Computed values

[transition-state theory on r²SCAN+rVV10] methylated amorphous SiO2 (a model of SiOCH), with 2.8 Si-CH3 and 1.4 OH per nm², carrying the product of O-H* + Ru(cymene)(chd) → O-Ru(cymene)(chd·H)*, reaction Ru(cymene)(chd·H)* + H2 → Ru(chd·H)(H2)* + cymene (with further changes of bonds), 1.45 nm² cell, gas at 10 Pa (remark: not checked against measurements; a lower path may exist; one patch of a glass that a learned potential made; the slab may have a lower form; with estimated vibrations): log₁₀ of the Arrhenius prefactor for the surface reaction starting from the adsorbed state, in s⁻¹, at 250 °C = 11.6, common logarithm of the forward reaction rate coefficient (per second, from the adsorbed state) at 250 °C = -2.4
[transition-state theory on r²SCAN+rVV10] bare Ru(0001), reaction [C5H14NSi]* + Ta(NtBu)(NMe2)3 → NMe2* + [C5H14NSi]Ta(NtBu)(NMe2)2* (Ta(NtBu)(NMe2)3 = (tert-butylimido)tris(dimethylamido)tantalum) at a full inhibitor layer of (dimethylamino)trimethylsilane (bound by SiMe3(NMe2) → SiC5H14N* + ½ H2; 1.9 per nm²), 1.57 nm² cell, gas at 10 Pa (remark: not checked against measurements; from a constrained structure, not a true saddle; with estimated vibrations): log₁₀ of the Arrhenius prefactor for the surface reaction starting from the adsorbed state, in s⁻¹, at 250 °C = 9.3, common logarithm of the forward reaction rate coefficient (per second, from the adsorbed state) at 250 °C = -15.6
[transition-state theory on r²SCAN+rVV10] pristine W(110), reaction [C2H3O2]* + Hf(MeCp)2Me(OMe) → Me* + [C2H3O2]Hf(MeCp)2(OMe)* (Hf(MeCp)2Me(OMe) = methoxo(methyl)bis(methylcyclopentadienyl)hafnium) at a full inhibitor layer of acetic acid (bound by AcOH → C2H3O2* + ½ H2; 7.4 per nm²), 1.48 nm² cell, gas at 10 Pa (remark: not checked against measurements; from a constrained structure, not a true saddle; with estimated vibrations): log₁₀ of the Arrhenius prefactor for the surface reaction starting from the adsorbed state, in s⁻¹, at 250 °C = 9.7, common logarithm of the forward reaction rate coefficient (per second, from the adsorbed state) at 250 °C = -58.7